Computed values

Compound; Space group; Case; Theory; Remark; Result; experiment
InAl3As4; P-43m; interstitial Ti, an ordered alloy; HSE06 hybrid DFT; "a lower state may be missing; less sure for a partly filled d or f shell; a charge may not be stable; this method missed its lab check"; "charge-state transition level (2+/3+) referenced to the VBM 0.04 eV; charge-state transition level (2+/3+) under the CBM 2.11 eV"; -
diamond-cubic Ge; Fd-3m; P on Ge's site next to a vacancy of Ge, in its lowest form at each charge; DD-r²SCAN; the spin is unsure; "charge-state transition level (2-/1-) referenced to the VBM 0.41 eV; dε(-1/-2)/dP, referenced to the VBM -2 meV/GPa; d[EC − ε(-1/-2)]/dP 50 meV/GPa"; -
MgO; Fm-3m; B on Mg's site, net spin 0 μB at charge +1 and 1 μB at charge 0; HSE06 hybrid DFT; -; "charge-state transition level (0/1+) referenced to the VBM 5.69 eV; charge-state transition level (0/1+) under the CBM 0.85 eV"; -
cubic aluminum antimonide; -; point defect K_Al; DD-RSH-CAM; spin-orbit coupling matters here, and is left out; "charge-state transition level (2-/1-) referenced to the VBM 1.00 eV; charge-state transition level (2-/1-) under the CBM 0.79 eV"; -
cubic gallium(III) arsenide; -; point defect Ru_i, net spin 0 μB at charge +2 and 1 μB at charge +1; DD-r²SCAN; -; "charge-state transition level (1+/2+) referenced to the VBM 0.22 eV; charge-state transition level (1+/2+) under the CBM 1.13 eV"; -
c-silicon; -; point defect Zn_Si; HSE06 hybrid DFT; -; "charge-state transition level (2-/1-) referenced to the VBM 0.80 eV; charge-state transition level (2-/1-) under the CBM 0.34 eV"; Si (Fd-3m): defect level above the valence band 0.31 eV (for Zn, double acceptor, lower level), defect level below the conduction band 0.52 eV (for Zn, double acceptor, -/2- level)
cubic STO; Pm-3m, No. 221; point defect Ir_Ti; G0W0 from r²SCAN + r²SCAN relaxation energies; "spin-orbit coupling matters here, and is left out; less sure for a partly filled d or f shell; a charge may not be stable; the host's gap is unsure; not converged with the cell's size; not checked against measurements"; charge-state transition level (1-/0) referenced to the VBM 1.79 eV; -
beta-silicon nitride; -; H_i–H_i, net spin 1 μB at charge -1 and 0 μB at charge -2, in a metastable form at charge -1; DD-r²SCAN; "one charge is never the lowest (negative U); the pair isn't bound at some charges"; "charge-state transition level (2-/1-) referenced to the VBM 3.05 eV; charge-state transition level (2-/1-) under the CBM 3.90 eV"; -